| compound | case | method | remark | standard Gibbs free energy change at 25 °C [kJ mol⁻¹] |
|---|---|---|---|---|
| aqueous conversion of [Mo(C2O4)(OH)2(H2O)2] (distorted octahedral, triplet, ligand bound by 2 carboxyl O) to [MoO(C2O4)(H2O)3] (octahedral, singlet, ligand bound by 2 carboxyl O) | balanced by liquid water; ligand, in any protonation state: oxalate | r2SCAN-D4/SMD//B3LYP-D4 with no outer waters | not checked against measurements | 31.9 |
| aqueous conversion of [Fe(C10H12N2O8)(OH)]²⁻ (distorted pentagonal bipyramidal, sextet, ligand bound by 2 amine N and 4 carboxyl O) to [Fe(C10H12N2O8)(OH)]²⁻ (octahedral, sextet, ligand bound by 2 amine N and 3 carboxyl O) | ligand, in any protonation state: ethylenediaminetetraacetate | LC-ωPBE-D3(BJ)/SMD//B3LYP-D4 with no outer waters | not checked against measurements | -13.9 |
| aqueous conversion of [Sn(C6H4O7)(H2O)]²⁻ (distorted seesaw, singlet, ligand bound by 1 alcohol O and 2 carboxyl O) to [Sn(C6H5O7)(OH)]²⁻ (seesaw, singlet, ligand bound by 1 alcohol OH and 2 carboxyl O, protonated at coordinated alcohol O) | balanced by liquid water; ligand, in any protonation state: citrate | r2SCAN-D4/SMD//B3LYP-D4 with no outer waters | not checked against measurements | 22.1 |
| the aqueous conversion of [Hf(C7H4O3)(H2O)6]²⁺ (square antiprismatic, singlet, ligand bound by 1 carboxyl O and 1 phenolic O) to [Hf(C7H5O3)(OH)(H2O)4]²⁺ (pentagonal bipyramidal, singlet, ligand bound by 1 carboxyl O and 1 phenolic O, protonated at carboxyl O) | balanced by liquid water; ligand, in any protonation state: salicylate | r2SCAN-D4/SMD//B3LYP-D4 with no outer waters | not checked against measurements | -9.9 |